## the gas-phase reaction Al(C2H5)2Cl → AlH(C2H5)Cl + C2H4
RPBE//PBE0-D3(BJ) results
remark: the same calculation in ωB97M-V missed its lab check
molar enthalpy of reaction at 298 K: 102.0 kJ/mol

## InAs (indium monoarsenide), Cu_In defect, in the growth that favours it most, with chemical potentials relative to the elements of 0 eV for Cu and -0.72 eV for In
r2SCAN+rVV10 with HSE06 band edges results
remark: not checked against measurements
formation energy E_f of the defect with charge -1 for a Fermi level at the top of the valence band: 1.56 eV
formation energy E_f of the defect with charge -2 for a Fermi level at the top of the valence band: 2.16 eV
E_form (EF at midgap): 1.35 eV

## Si32C16O48H32 model of organosilicate glass (SiCOH) in which one bridge in four is CH2, reaction Si-C + NH3 → Si-NH2 + H-C of one molecule with one Si-C bond, at one 1.86 Å bond picked for a low transition state, with the attacked Si bonded to 2 O and 2 C, and the leaving C to 2 H and 2 Si at angles of 105°, 106° and 126° to the bond
PBE0-D3(BJ) on r2SCAN+rVV10 geometries results
remark: the glass is a bond-switching model
calculated gamma-point energy gap of the simulation cell before exposure to the molecule: 7.17 eV
calculated Γ–Γ gap of the periodic cell at the reactant-complex geometry: 6.89 eV
calculated zone-center band gap of the transition-state supercell: 4.83 eV
calculated cell bandgap at the Γ point after the reaction: 6.96 eV

## wurtzite GaN with Zn on 25% of the cation sites and Nb on 12.5% of the cation sites, stress-free, one quasi-random Ga30Zn12Nb6N48 cell
DFT (LDA) results
remark: not checked against measurements
cell parameter a: 3.204 Å
lattice parameter c: 5.173 Å

## CH3NCH2 on (010)-oriented ScSi with a mixed Sc/Si terminating layer (crystal axes chosen so that c < a < b)
detailed balance with unit sticking on rev-vdW-DF2 results
remark: this method missed its lab check on binding energies; the program warned about an electronic state
log₁₀ of the desorption rate coefficient in s⁻¹ at 200 °C: -1.5
log₁₀ of the desorption rate coefficient in s⁻¹ at 300 °C: 1.6
log₁₀ of the desorption rate coefficient in s⁻¹ at 400 °C: 3.8

## Al(Me-amd)(CH3)* → Al(Me-amd)* + CH3* on the Al/Rh-terminated RhAl(110) surface, Me-amd: N,N'-dimethylacetamidinate
rev-vdW-DF2 results
remark: this method missed its lab check
ETS − EIS, with the adsorbed reactant as initial state: 0.73 eV

## *HCO → *CH + *O over Pt(111)
harmonic transition-state theory on rev-vdW-DF2 results
remark: this method missed its lab check on barriers
log10 of the forward rate constant in s⁻¹ at 200 °C: -9.0
log10 of the forward rate constant in s⁻¹ at 300 °C: -5.5
log10 of the forward rate constant in s⁻¹ at 400 °C: -3.0
common logarithm of the rate constant of the back reaction in s⁻¹ per site, at 300 °C and unit coverages: -1.5

## a-SiO2 with an OH site density of 4.1 sites/nm², reaction O-H* + InCp → O-In* + CpH (InCp = (cyclopentadienyl)indium) at a full inhibitor layer of (dimethylamino)trimethylsilane (bound by SiMe3(NMe2) + H* → SiC3H9* + C2H7N; 2.8 per nm²), less one molecule per cell,, 1.45 nm² cell, gas at 10 Pa
transition-state theory on HSE06-D3(BJ)//r2SCAN+rVV10 results
remark: not checked against measurements; one patch of a glass that a learned potential made; the slab has a lower form; with estimated vibrations
log10 of the net rate per site in s⁻¹ at 150 °C, for this reaction in the absence of competing ones: -1.8
log10 of the net rate per site in s⁻¹ at 250 °C, for this reaction in the absence of competing ones: -1.4
log10 of the net rate per site in s⁻¹ at 350 °C, for this reaction in the absence of competing ones: -1.0